Task: estimate the harmonic transition-state theory on rev-vdW-DF2 result for the surface reaction Al(CH3)2* + TiCl4* → Al(CH3)2Cl* + TiCl3* on the Al-terminated γ-TiAl(110) surface (remark: this method missed its lab check on barriers; only an estimate, as no saddle converged).
Answer: log10 of the forward rate constant in s⁻¹ (200 °C, per site at unit coverages) 8.0, log10 of the forward rate constant in s⁻¹ (300 °C, per site at unit coverages) 8.7, log10 of the forward rate constant in s⁻¹ (400 °C, per site at unit coverages) 9.2 and log10 of the backward rate constant in s⁻¹ (300 °C, per site at unit coverages) 9.7

Q: What does harmonic transition-state theory on rev-vdW-DF2 give for the surface reaction SiIOC(CH3)(CHC(CH3)(O))(ads) → SiOC(CH3)(CHC(CH3)(O))(ads) + I(ads) on MnP-type RhSi(011) with Si termination (lattice parameters b < a < c) (remark: this method missed its lab check on barriers)?
A: The log10 of the forward rate constant in s⁻¹ (200 °C) is 4.1, the log10 of the forward rate constant in s⁻¹ (300 °C) is 5.6, the log10 of the forward rate constant in s⁻¹ (400 °C) is 6.6 and the log10 of the backward rate constant in s⁻¹ (300 °C, per site at unit coverages) is 9.4.

Q: What does harmonic transition-state theory on optB88-vdW//rev-vdW-DF2 give for the reaction Rh(chd)* → Rh(cyclo[CH2CHCHCHCHCH])* + H* on Rh(211) (chd: 1,3-cyclohexadiene) (remark: the same calculation in rev-vdW-DF2 missed its lab check on barriers)?
A: The log10 of the forward rate constant in s⁻¹ (200 °C) is 9.7, the log10 of the forward rate constant in s⁻¹ (300 °C) is 10.3, the log10 of the forward rate constant in s⁻¹ (400 °C) is 10.7 and the log10 of the backward rate constant in s⁻¹ (300 °C, per site at unit coverages) is 6.5.

Q: What does harmonic transition-state theory on optB88-vdW//rev-vdW-DF2 give for dissociation of adsorbed N2H4 into 2 adsorbed NH2 on Mo(110) at an O precoverage of 8.0 nm⁻² (supercell area of 1.12 nm²) (remark: the same calculation in rev-vdW-DF2 missed its lab check on clean surfaces' barriers)?
A: The log10 of the forward rate constant in s⁻¹ (200 °C) is 7.8, the log10 of the forward rate constant in s⁻¹ (300 °C) is 8.7, the log10 of the forward rate constant in s⁻¹ (400 °C) is 9.4 and the log10 of the backward rate constant in s⁻¹ (300 °C, per site at unit coverages) is -10.6.

Task: estimate the harmonic transition-state theory on optB88-vdW//rev-vdW-DF2 result for the reaction Al(acac)(CH3)* → Al(acac)* + CH3* on Al-terminated θ-CuAl2(001) precovered with 10.9 O per nm² (1.46 nm² cell, acac: acetylacetonate) (remark: the same calculation in rev-vdW-DF2 missed its lab check on clean surfaces' barriers; the surface itself rearranges; the layer rearranges into a lower form than its reference; the layer has a lower arrangement that the search missed; the barrier may be too high, as the path starts above the reactants' lowest state; counts from the reactant's rearranged layer; the top may be too high, as its layer is in a higher form than the reactant's; may include a further rebuilding of the surface; the path may rise further; only an estimate, as no saddle converged).
Answer: log10 of the forward rate constant in s⁻¹ (200 °C) -10.7, log10 of the forward rate constant in s⁻¹ (300 °C) -7.2 and log10 of the forward rate constant in s⁻¹ (400 °C) -4.7

Q: What does harmonic transition-state theory on r2SCAN+rVV10//rev-vdW-DF2 give for the reaction Ir(Me-amd)(CO)2* + O* → Ir(CO)2* + CH3NC(CH3)(O)NCH3* on Ir(111) (Me-amd: N,N'-dimethylacetamidinate) (remark: the same calculation in rev-vdW-DF2 missed its lab check on barriers; only an estimate, as no saddle converged; further bonds break past the saddle)?
A: The log10 of the forward rate constant in s⁻¹ (200 °C, per site at unit coverages) is -4.4, the log10 of the forward rate constant in s⁻¹ (300 °C, per site at unit coverages) is -1.7, the log10 of the forward rate constant in s⁻¹ (400 °C, per site at unit coverages) is 0.2 and the log10 of the backward rate constant in s⁻¹ (300 °C, per site at unit coverages) is 6.7.

Task: estimate the harmonic transition-state theory on optB88-vdW//rev-vdW-DF2 result for the reaction Mo((CH3)3CN)2(N(CH3)2)(NH)* → Mo((CH3)3CN)2(HN(CH3)2)N* on Mo/N-terminated β-Mo2N(001) (remark: the same calculation in rev-vdW-DF2 missed its lab check on barriers; the program warned about an electronic state; a much lower path may exist).
Answer: log10 of the forward rate constant in s⁻¹ (200 °C) -8.2, log10 of the forward rate constant in s⁻¹ (300 °C) -4.4, log10 of the forward rate constant in s⁻¹ (400 °C) -1.7 and log10 of the backward rate constant in s⁻¹ (300 °C) 7.0

Q: What does harmonic transition-state theory on RPBE//rev-vdW-DF2 give for the reaction TaF* → Ta* + F* on Si-terminated TaSi2(10-12)?
A: The log10 of the forward rate constant in s⁻¹ (200 °C) is -1.9, the log10 of the forward rate constant in s⁻¹ (300 °C) is 0.7, the log10 of the forward rate constant in s⁻¹ (400 °C) is 2.4 and the log10 of the backward rate constant in s⁻¹ (300 °C, per site at unit coverages) is 13.0.

Q: What does harmonic transition-state theory on RPBE//rev-vdW-DF2 give for WO2I2_ads → WO2I_ads + I_ads on silicon-terminated tetragonal WSi2(112) (remark: the surface itself rearranges; the saddle is mainly another motion than the bond's breaking)?
A: The log10 of the forward rate constant in s⁻¹ (200 °C) is 9.4, the log10 of the forward rate constant in s⁻¹ (300 °C) is 9.9 and the log10 of the forward rate constant in s⁻¹ (400 °C) is 10.3.

Task: estimate the harmonic transition-state theory on rev-vdW-DF2 result for HCOOH* → CHOH* + O* on Ru(0001) precovered with 9.8 CO/nm² (supercell area of 1.02 nm²) (remark: this method missed its lab check on clean surfaces' barriers).
Answer: log10 of the forward rate constant in s⁻¹ (200 °C) -3.2, log10 of the forward rate constant in s⁻¹ (300 °C) -0.6, log10 of the forward rate constant in s⁻¹ (400 °C) 1.2 and log10 of the backward rate constant in s⁻¹ (300 °C, per site at unit coverages) 0.2

Q: What does harmonic transition-state theory on optB88-vdW//rev-vdW-DF2 give for the reaction AlH2(EtCp)* → AlH2* + (EtCp)* on Al-terminated RuAl(100) (remark: the same calculation in rev-vdW-DF2 missed its lab check on barriers)?
A: The log10 of the forward rate constant in s⁻¹ (200 °C) is 5.2, the log10 of the forward rate constant in s⁻¹ (300 °C) is 6.5, the log10 of the forward rate constant in s⁻¹ (400 °C) is 7.4, the log10 of the backward rate constant in s⁻¹ (300 °C, per site at unit coverages) is 7.4 and the log10 of the reaction probability per collision from the gas (300 °C) is 0.0.

Q: What does harmonic transition-state theory on RPBE//rev-vdW-DF2 give for the reaction cyclo[CH2CH2CHCHCH]* → CpH* + H* on N-terminated ε-TaN(10-11) (remark: the barrier may be too low, as DFT didn't follow the whole path)?
A: The log10 of the forward rate constant in s⁻¹ (200 °C) is 5.3, the log10 of the forward rate constant in s⁻¹ (300 °C) is 6.8, the log10 of the forward rate constant in s⁻¹ (400 °C) is 7.8 and the log10 of the backward rate constant in s⁻¹ (300 °C, per site at unit coverages) is 1.1.

Q: What does harmonic transition-state theory on rev-vdW-DF2 give for dissociation of adsorbed BH2OC(CH3)(CHC(CH3)(O)) into adsorbed BHOC(CH3)(CHC(CH3)(O)) and an adsorbed H atom on the (111) surface of Ni (remark: this method missed its lab check on barriers)?
A: The log10 of the forward rate constant in s⁻¹ (200 °C) is 13.0, the log10 of the forward rate constant in s⁻¹ (300 °C) is 13.1, the log10 of the forward rate constant in s⁻¹ (400 °C) is 13.1, the log10 of the backward rate constant in s⁻¹ (300 °C, per site at unit coverages) is 8.4 and the log10 of the reaction probability per collision from the gas (300 °C) is 0.0.

Task: estimate the harmonic transition-state theory on optB88-vdW//rev-vdW-DF2 result for loss of one Br atom from adsorbed SiBr2CH3 to the surface, forming SiBrCH3* and Br*, on Si-terminated NbSi2(10-12) (remark: the same calculation in rev-vdW-DF2 missed its lab check on barriers; no saddle, as the path falls straight to the products).
Answer: log10 of the forward rate constant in s⁻¹ (200 °C) 11.5, log10 of the forward rate constant in s⁻¹ (300 °C) 11.7, log10 of the forward rate constant in s⁻¹ (400 °C) 11.8 and log10 of the backward rate constant in s⁻¹ (300 °C, per site at unit coverages) 8.2

Q: What does harmonic transition-state theory on r2SCAN+rVV10//rev-vdW-DF2 give for the reaction W(N(CH3)2)* + O* → W(CH3NCH2)* + OH* on W(110) (remark: the same calculation in rev-vdW-DF2 missed its lab check on barriers)?
A: The log10 of the forward rate constant in s⁻¹ (200 °C, per site at unit coverages) is -4.1, the log10 of the forward rate constant in s⁻¹ (300 °C, per site at unit coverages) is -1.3, the log10 of the forward rate constant in s⁻¹ (400 °C, per site at unit coverages) is 0.8 and the log10 of the backward rate constant in s⁻¹ (300 °C, per site at unit coverages) is 2.5.

Task: estimate the harmonic transition-state theory on r2SCAN+rVV10//rev-vdW-DF2 result for loss of one I atom from adsorbed Al(C2H5)3I to the surface, forming Al(C2H5)3* and I*, on Al-terminated Al3Ta(110) (remark: the same calculation in rev-vdW-DF2 missed its lab check on barriers; only an estimate, as no saddle converged).
Answer: log10 of the forward rate constant in s⁻¹ (200 °C) 9.1, log10 of the forward rate constant in s⁻¹ (300 °C) 9.8, log10 of the forward rate constant in s⁻¹ (400 °C) 10.3 and log10 of the backward rate constant in s⁻¹ (300 °C, per site at unit coverages) 5.6

Task: estimate the harmonic transition-state theory on rev-vdW-DF2 result for the reaction AlH3(N(CH3)3)* → AlH2(N(CH3)3)* + H* on Al/Sc-terminated Al3Sc(111) precovered with 6.9 Cl per nm² (supercell area of 1.16 nm²) (remark: this method missed its lab check on clean surfaces' barriers; an adsorbed state may be short-lived; it may split as it lands; may be too fast, as any rise to the separated fragments isn't counted).
Answer: log10 of the forward rate constant in s⁻¹ (200 °C) 10.7, log10 of the forward rate constant in s⁻¹ (300 °C) 11.1 and log10 of the forward rate constant in s⁻¹ (400 °C) 11.5

Q: What does harmonic transition-state theory on RPBE//rev-vdW-DF2 give for CH2CHCH2(a) → CH2CHCH(a) + H(a) on the Co(0001) facet?
A: The log10 of the forward rate constant in s⁻¹ (200 °C) is 7.8, the log10 of the forward rate constant in s⁻¹ (300 °C) is 8.7, the log10 of the forward rate constant in s⁻¹ (400 °C) is 9.4 and the log10 of the backward rate constant in s⁻¹ (300 °C, per site at unit coverages) is 8.7.

Task: estimate the harmonic transition-state theory on r2SCAN+rVV10//rev-vdW-DF2 result for the reaction AlH2(Cp)* → AlH2* + (Cp)* on Al/Ni-terminated NiAl(110) (remark: the same calculation in rev-vdW-DF2 missed its lab check on barriers; no saddle was found on the path).
Answer: log10 of the forward rate constant in s⁻¹ (200 °C) 5.7, log10 of the forward rate constant in s⁻¹ (300 °C) 7.0, log10 of the forward rate constant in s⁻¹ (400 °C) 7.8, log10 of the backward rate constant in s⁻¹ (300 °C, per site at unit coverages) 9.5 and log10 of the reaction probability per collision from the gas (300 °C) 0.0

Task: estimate the harmonic transition-state theory on rev-vdW-DF2 result for the reaction NH3* + F* → NH2* + HF* on Ru/Si-terminated CsCl-type RuSi(110) (remark: this method missed its lab check on barriers).
Answer: log10 of the forward rate constant in s⁻¹ (200 °C, per site at unit coverages) -2.3, log10 of the forward rate constant in s⁻¹ (300 °C, per site at unit coverages) 0.3, log10 of the forward rate constant in s⁻¹ (400 °C, per site at unit coverages) 2.2 and log10 of the backward rate constant in s⁻¹ (300 °C, per site at unit coverages) 10.4

Task: estimate the harmonic transition-state theory on rev-vdW-DF2 result for the reaction H2* → 2 H* on Si-terminated tetragonal MoSi2(112) precovered with 12.1 Si per nm² (1.24 nm² cell) (remark: this method missed its lab check on clean surfaces' barriers; the surface itself rearranges; the layer rearranges into a lower form than its reference).
Answer: log10 of the forward rate constant in s⁻¹ (200 °C) 2.9, log10 of the forward rate constant in s⁻¹ (300 °C) 4.0, log10 of the forward rate constant in s⁻¹ (400 °C) 4.9, log10 of the backward rate constant in s⁻¹ (300 °C, per site at unit coverages) -2.0 and log10 of the reaction probability per collision from the gas (300 °C) -7.4

Q: What does harmonic transition-state theory on rev-vdW-DF2 give for the SiH3CH3* → SiH2CH3* + H* step on the Si-terminated IrSi(011) slab (axes b < a < c) (remark: this method missed its lab check on barriers; the saddle has no imaginary mode on a rigid slab; it probably has a faster way to split; the saddle is mainly another motion than the bond's breaking)?
A: The log10 of the forward rate constant in s⁻¹ (200 °C) is 12.0, the log10 of the forward rate constant in s⁻¹ (300 °C) is 12.0, the log10 of the forward rate constant in s⁻¹ (400 °C) is 12.1, the log10 of the backward rate constant in s⁻¹ (300 °C, per site at unit coverages) is -0.3 and the log10 of the reaction probability per collision from the gas (300 °C) is -0.3.

Task: estimate the harmonic transition-state theory on r2SCAN+rVV10//rev-vdW-DF2 result for the surface dissociation step CH3* + * → CH2* + H* on N/Ti-terminated TiN(100) (remark: the same calculation in rev-vdW-DF2 missed its lab check on barriers; a much lower path may exist).
Answer: log10 of the forward rate constant in s⁻¹ (200 °C) -11.9, log10 of the forward rate constant in s⁻¹ (300 °C) -7.7, log10 of the forward rate constant in s⁻¹ (400 °C) -4.8 and log10 of the backward rate constant in s⁻¹ (300 °C, per site at unit coverages) 6.3

Task: estimate the harmonic transition-state theory on RPBE//rev-vdW-DF2 result for H2(ads) → 2 H(ads) on mixed-terminated (Hf/N) HfN(100) (remark: the program warned about an electronic state).
Answer: log10 of the forward rate constant in s⁻¹ (200 °C) 6.5, log10 of the forward rate constant in s⁻¹ (300 °C) 7.4, log10 of the forward rate constant in s⁻¹ (400 °C) 8.0, log10 of the backward rate constant in s⁻¹ (300 °C, per site at unit coverages) 1.3 and log10 of the reaction probability per collision from the gas (300 °C) -6.9